Computed values

Task: estimate the mBEEF result for Se$_\text{O}$ (site 1 of 2) in Rh2O3(II)-type ferric oxide (1 out of 24).
Answer: largest spin moment on one atom 4.154 μB

Task: estimate the optPBE-vdW result for Te substituting for Ag in AgC2N3 in Pnma (1 in 8).
Answer: largest spin moment on one atom 0.285 μB

Q: What does r²SCAN give for F$_5$Li$_2$Mn in No. 15?
A: The largest spin moment on one atom is 3.427 μB.

Q: What does PBEsol give for Au$_\text{Ni}$ in ClHNiO in No. 8 (1 out of 9)?
A: The largest spin moment on one atom is 1.533 μB.

Q: What does HISS give for BaF$_6$Os (11$\bar{2}$0) in No. 148 (d$_{slab}$ = 7.5 Å)?
A: The largest spin moment on one atom is 1.224 μB.

Task: estimate the r²SCAN+D3(BJ)-ATM result for Bi substituting for Sr in SrZrO3 in Pnma (1 in 8) (remark: doubtful: the result may have an error that comes from the set-up or the analysis).
Answer: largest spin moment on one atom 0.185 μB

Task: estimate the r²SCAN+D3(BJ)-ATM result for P$_\text{O}$ (site 2 of 5) in Li$_4$MoO$_5$ in No. 2 (1 out of 20) (remark: doubtful: differences from other cells or methods may come from unequal k-meshes, smearings or other settings).
Answer: largest spin moment on one atom 0.426 μB

Q: What does r²SCAN give for CoFe$_3$Mn (010) in No. 44 (d$_{slab}$ = 7.0 Å) (remark: doubtful: the result may owe much to the strain of another method's geometry)?
A: The largest spin moment on one atom is 3.705 μB.

Q: What does HSE06 give for MnNiO$_6$Sc$_2$ (010) in No. 14 (d$_{slab}$ = 5.3 Å) (remark: not the ground state)?
A: The largest spin moment on one atom is 2.635 μB.

Task: estimate the r²SCAN result for VAl4O7 in Cmcm.
Answer: largest spin moment on one atom 2.405 μB

Q: What does rMS-RPBEl give for V$_\text{In}^{0}$ (site 2 of 2) in AlInN$_3$Sc in No. 10 (cell size N$_{atoms}$ = 48)?
A: The largest spin moment on one atom is 0.080 μB.

Q: What does PBEsol give for Cu2CoCrO4 in C2/m?
A: The largest spin moment on one atom is 2.346 μB.

Q: What does HSE06 give for europium(II) chloride (010) in No. 62 (d$_{slab}$ = 4.4 Å)?
A: The largest spin moment on one atom is 6.931 μB.

Task: estimate the optB88-vdW result for BFeSr (100) in No. 129 (d$_{slab}$ = 3.7 Å) (remark: doubtful).
Answer: largest spin moment on one atom 0.001 μB

Task: estimate the HSE12s result for BrI$_5$TiZr in No. 8 (remark: doubtful: the k-mesh, or the interpolation on it, may be too coarse).
Answer: largest spin moment on one atom 1.411 μB

Task: estimate the PBEsol result for HoKS$_2$ (11$\bar{2}$0) in No. 166 (d$_{slab}$ = 6.0 Å) (remark: not the ground state).
Answer: largest spin moment on one atom 3.784 μB

Q: What does PBEsol give for brannerite-type O$_6$Ti$_2$U (010) (d$_{slab}$ = 7.5 Å)?
A: The largest spin moment on one atom is 1.589 μB.

Task: estimate the HSE03 result for Cu$_3$MoO$_{12}$W$_3$Y in No. 148 (remark: doubtful: differences from other cells or methods may come from unequal k-meshes, smearings or other settings).
Answer: largest spin moment on one atom 1.714 μB

Q: What does r²SCAN+rVV10 give for VGaO3 in P63/mmc?
A: The largest spin moment on one atom is 1.707 μB.

Q: What does r²SCAN give for F$_\text{O}$ (site 1 of 4) in CuO$_7$P$_2$Zn in No. 5 (1 out of 28) (remark: doubtful: the cell's symmetry or starting geometry may have kept it from a lower structure)?
A: The largest spin moment on one atom is 0.599 μB.

Task: estimate the HISS result for CrCu$_8$ (110) in No. 139 (d$_{slab}$ = 10.8 Å) (remark: doubtful: the result may have an error that comes from the set-up or the analysis).
Answer: largest spin moment on one atom 3.891 μB

Task: estimate the r²SCAN result for Sn$_\text{As}$ in KDP-type AsH$_6$NO$_4$ (1 out of 4) (remark: doubtful: the cell's symmetry or starting geometry may have kept it from a lower structure).
Answer: largest spin moment on one atom 0.200 μB

Q: What does r²SCAN give for Gd2GeO5 in P21/c?
A: The largest spin moment on one atom is 6.926 μB.

Task: estimate the LDA result for NiO in R-3m.
Answer: largest spin moment on one atom 1.227 μB
Measurements on it find an ordered moment of 2 μB (rhombohedral, for Ni, neutron diffraction).